First-principles data

formula; space group; method; result
orthorhombic La2Pt3Al5; No. 72; r2SCAN meta-GGA; "number of electrons in occupied 3p states per Al atom 2.1; normalized first moment of the occupied Al 3p projected density of states about EF -3.17 eV"
tetragonal VCuZn; No. 107; r2SCAN meta-GGA; bulk modulus B 128 GPa
tetragonal Ni6RuCu; No. 123; r2SCAN meta-GGA; ΔEf 0.06 eV per atom
CsTlPbF4; I4mm; r2SCAN meta-GGA; "electron mass m* in the basal (ab) plane 0.82 m₀; electron effective mass me* along the c direction 4.9 m₀"
tetragonal Ti2V2In; No. 139; r2SCAN meta-GGA; mean V spin moment together with the spin it induces in its surroundings 2.13 Bohr magnetons
pyrite-type NiAs2; No. 205; r2SCAN meta-GGA; "number of electrons in occupied 3d states per Ni atom 8.7; normalized first moment of the occupied Ni 3d projected density of states about EF -2.58 eV; number of electrons in occupied 4s states per As atom 1.7; normalized first moment of the occupied As 4s projected density of states about EF -10.94 eV; number of electrons in occupied 4p states per As atom 3.4; normalized first moment of the occupied As 4p projected density of states about EF -3.52 eV"
cubic InV4Se8; No. 216; r2SCAN meta-GGA; "distance to the convex hull 0.0 meV per atom; cohesive energy 4.10 eV per atom; mass density 5.44 g/cm^3"
orthorhombic IrZn3; No. 59; r2SCAN meta-GGA; "absorption cross section per unit volume of a small sphere in water from 400 to 700 nm 16 μm²/μm³; absorption cross section per unit volume of a small sphere in water from 700 to 1350 nm 5.2 μm²/μm³"
tetragonal AgCuPO4; No. 82; r²SCAN shifted to the HSE06 gap; "refractive index for 589 nm light polarised normal to the c axis 2.36; c-axis refractive index at 589 nm 2.06"
Tl2AcPuS4; P2/m; r²SCAN+rVV10; "density-of-states mass of conduction electrons 3.2 m₀; effective density of states for electrons at T = 300 K 1.4e+20 per cm³; energy separation to the next conduction band of the same spin 0.00 eV; energy separation to the opposite-spin conduction band minimum 0.92 eV; effective mass of a hole (m*h) 7.7 m₀; hole density-of-states effective mass 2.6 m₀"
hexagonal Zr2Rh3Ge; No. 194; r2SCAN meta-GGA; "electric field gradient Vzz at Ge -5.42 ×10²¹ V/m²; EFG asymmetry parameter η at the Ge site 0.00; Ge quadrupolar coupling magnitude 25.7 MHz; maximum germanium nuclear quadrupole resonance (NQR) frequency 4.28 MHz"
monoclinic Mo2Pd5Pt5; No. 12; r2SCAN meta-GGA; "electric field gradient Vzz at Mo 2.81 ×10²¹ V/m²; EFG asymmetry parameter η at the Mo site 0.45; Mo quadrupolar coupling magnitude 1.50 MHz; maximum molybdenum nuclear quadrupole resonance (NQR) frequency 0.433 MHz"